Simulation summary

SrCu2SbF8 (space group P-1, no. 2) by SevenNet-l3i5 (machine-learned potential) (remark: without LO-TO splitting) → highest Γ-point phonon frequency 406 1/cm
FeCo3Pt3 (space group R3m, no. 160) by EAM (force field) (remark: without LO-TO splitting) → highest Γ-point phonon frequency 275 1/cm
Mg4Pt2PdAu (space group R-3m, no. 166) by EAM (force field) (remark: without LO-TO splitting) → highest Γ-point phonon frequency 302 1/cm
ordered In0.8Ga0.2P (space group I-4, no. 82) by PBEsol (remark: without LO-TO splitting) → highest Γ-point phonon frequency 351 1/cm
CoPt5 (space group P4/mmm, no. 123) by EAM (force field) (remark: without LO-TO splitting) → highest Γ-point phonon frequency 233 1/cm
zinc-blende Si0.5Sn0.5, +1.5% isotropic strain within the (111) plane by r2SCAN (remark: without LO-TO splitting) → highest Γ-point phonon frequency 345 1/cm
AsCl3 (space group R-3, no. 148), under 1.5 GPa pressure by r²SCAN+D3(BJ) (remark: without LO-TO splitting) → highest Γ-point phonon frequency 392 1/cm
Na3Nb2S11 (space group C2/c) by PBEsol (remark: without LO-TO splitting) → highest Γ-point phonon frequency 516 1/cm
Ta5W4Al (space group P4/mmm) by PBEsol (remark: without LO-TO splitting) → highest Γ-point phonon frequency 322 1/cm
CaZrN2 (space group R-3m, no. 166) by BEEF-vdW (remark: without LO-TO splitting) → highest Γ-point phonon frequency 591 1/cm
NiAl3 (space group Pmmm), -0.8% biaxial strain in the (001) plane by PET-OMAD-S (machine-learned potential) (remark: without LO-TO splitting) → highest Γ-point phonon frequency 378 1/cm
TaIr5 (space group C2/m, no. 12) by PET-OMat-S (machine-learned potential) (remark: without LO-TO splitting) → highest Γ-point phonon frequency 171 1/cm
ordered In0.25Sc0.25Al0.5N (space group P3m1, no. 156), in the InGaAl2N4 lattice by PBEsol (remark: without LO-TO splitting) → highest Γ-point phonon frequency 806 1/cm
RuNi3Pt2 (space group P3m1, no. 156) by PET-OMat-S (machine-learned potential) (remark: without LO-TO splitting) → highest Γ-point phonon frequency 275 1/cm
Ta2MnIn (space group P4/mmm, no. 123) by PBEsol (remark: without LO-TO splitting) → highest Γ-point phonon frequency 234 1/cm
Sr2Ni3 (space group P-3m1) by SevenNet-l3i5 (machine-learned potential) (remark: without LO-TO splitting) → highest Γ-point phonon frequency 249 1/cm